Computed values

* AgCuAl2Se4 (I-42m): DFT-HSE06 formation energy -0.76 eV per atom